Task: estimate the drift-diffusion with the PBEsol barrier (HSE06 oxide band edges) result for the TiN/1.2 nm HfO2/0.5 nm SiO2 gate stack with 3 C in the O layer.
Answer: threshold voltage 0.394 V and channel charge 6.27 10¹²/cm²

Q: What does our DFT code (PBE) give for WC/HfO2/SiO2 (t_HfO2 = 2.2 nm, t_SiO2 = 0.5 nm, 1 C + 2 N in the O plane)?
A: The threshold voltage is 0.250 V, the log10 of the gate leakage is -4.29 A/cm², the channel charge is 7.64 10¹²/cm², the effective work function is 4.45 eV and the work of separation is 7.17 J/m².

Task: estimate the DFT code (PBE) result for the TiC/1.8 nm HfO2/0.7 nm SiO2 gate stack with 2 N in the O layer.
Answer: threshold voltage -0.381 V, effective work function 3.82 eV and work of separation 6.01 J/m²

Q: What does our DFT code (PBE) give for TaC on 2.3 nm HfO2 and 0.5 nm SiO2, oxygen plane with 3 N, contact plane with 3 Ru?
A: The threshold voltage is 0.281 V, the log10 of the gate leakage is -4.90 A/cm², the effective work function is 4.48 eV and the work of separation is 5.46 J/m².

Task: estimate the drift-diffusion with the PBEsol/HSE06 barrier result for HfN/HfO2/SiO2 (t_HfO2 = 2.2 nm, t_SiO2 = 0.7 nm, 1 C + 2 N in the O plane).
Answer: threshold voltage -0.0352 V

Task: estimate the DFT code (PBE) result for the VN/2.6 nm HfO2/0.4 nm SiO2 gate stack with 2 N in the O layer.
Answer: threshold voltage -0.253 V, log10 of the gate leakage -3.15 A/cm², effective work function 3.95 eV and work of separation 5.32 J/m²

Q: What does VASP (PBE) give for the ZrN/2.3 nm HfO2/0.7 nm SiO2 gate stack (cap plane: 2 Al + 1 Zr, O-plane vacancies: 3, contact-plane vacancies: 4, 2nd plane: 2 O)?
A: The threshold voltage is 0.335 V, the channel charge is 4.96 10¹²/cm² and the effective work function is 4.55 eV.

Q: What does drift-diffusion with the PBEsol/HSE06 barrier give for the MoC gate on 2.2 nm of HfO2 over 1 nm of SiO2 with a capping plane containing 2 Sc and a contact plane containing 3 Ta and 1 Ti?
A: The threshold voltage is -0.175 V.

Q: What does our DFT code (r2SCAN) give for NbN on 1.4 nm HfO2 and 0.87 nm SiO2, oxygen plane with 3 N, contact plane with 4 Hf, second plane with 1 B?
A: The threshold voltage is -0.688 V, the channel charge is 21.5 10¹²/cm² and the effective work function is 3.52 eV.